PBEsol ΔSCF on r2SCAN+rVV10 geometries gives a surface Ti atom (bonded to 5 O, and to O of the adsorbate; 1.5 Å below the adsorbate-free surface's top heavy atom) beside the adsorbed product of the step O-Ti(OEt)3* + H2O → O-Ti(OH)(OEt)2* + EtOH (earlier: Ti(OEt)4 monomer binds at O-H and loses OEt as EtOH) on hydroxylated anatase TiO2(001) slab with 4.7 terminally bound OH per nm² of surface (surface concentration Γ = 0.78 nm⁻²) (remark: its lab check passed, but had no case like this; the real surface's full reconstruction is left out; its calibration, in a metal, may not carry over; the product may have lower forms; less sure for a transition metal in a compound) a Ti 2p3/2 BE (vs. E_vac of the adsorbate-free surface, one-point calibration to experiment) of 462.90 eV.